Simulation summary

formula  case  theory  remark  result
(2×1)-reconstructed Si(100) surface with one Si–OH and one Si–H per dimer, all Si–OH on the same side of the row  O atom (in C4H12O4Ti; bonded to C and Ti; one of 2 alike) of reacted Ti(OMe)4 (turned into C4H13O5Ti (with OH from the slab, on Si)), at a coverage of 0.85/nm²  PBEsol ΔSCF on r2SCAN+rVV10 geometries  not checked against measurements; the surface is metastable, as it has a lower form; other products may be lower  core-level O 1s binding-energy shift (relative to O bonded to C and Ti in gaseous Ti(OMe)4) -0.69 eV
aqueous reaction between Si(OH)<sub>3</sub>(OC(O)(CH<sub>3</sub>)) and H<sub>2</sub>O yielding CH<sub>3</sub>COOH plus Si(OH)<sub>4</sub>  pure water as a continuum only, non-dissociated solutes at 1 mol/L  ωB97M-V/C-PCM//B3LYP-D4  checked against only a few measurements  Gibbs energy of reaction at 25 °C -23.3 kJ/mol